DFT results

When As-site Si (Si<sub>As</sub>) in Ga<sub>4</sub>P<sub>2</sub>AsSb [P222<sub>1</sub>] (1 in 4) is calculated with TM (remark: doubtful: it includes the strain energy of another functional's geometry), the substitution energy is 1.32 eV.
When Sb-site Ga (Ga<sub>Sb</sub>) (8-fold site) in La<sub>3</sub>TiSb<sub>5</sub> [P6<sub>3</sub>/mcm] (1 in 20) is calculated with r²SCAN+SOC (remark: doubtful: it includes the strain energy of another functional's geometry), the substitution energy is 1.45 eV.
We ran r²SCAN+D3(BJ) on vanadium-site Ta (Ta<sub>V</sub>) in NbVS<sub>5</sub> [P2<sub>1</sub>/m] (1 in 4) (remark: doubtful: the cells may be in different spin or electronic states, so their differences needn't come from the stated change) and found that its substitution energy is -1.60 eV.
We ran AM05 on Hg-site Sb (Sb<sub>Hg</sub>) (site 2 of 2) in CuHgSeBr [Pmma] (1 in 8) (remark: doubtful: it includes the strain energy of another functional's geometry) and found that its substitution energy is 1.64 eV.
We ran GGA-PBEsol on Sn-site In (In<sub>Sn</sub>) in Ag<sub>2</sub>CuSnS<sub>4</sub> [I-4] (1 in 4) and found that its substitution energy is 0.18 eV.
When Pt-site Pd (Pd<sub>Pt</sub>) (site 1 of 3) in Zr<sub>3</sub>Pt<sub>4</sub> [R-3] (1 in 16) is calculated with PET-OMat-S (machine-learned potential), the substitution energy is 0.44 eV.
We ran r2SCAN meta-GGA on Pt-site Y (Y<sub>Pt</sub>) (site 2 of 3) in tetragonal Pt<sub>3</sub>Al [P4/mbm] (1 in 24) and found that its substitution energy is -1.44 eV.
When In-site Pb (Pb<sub>In</sub>) in InAl<sub>2</sub>As<sub>3</sub> [Cc] (1 in 8) is calculated with GGA-PBEsol (remark: doubtful), the substitution energy is 1.27 eV.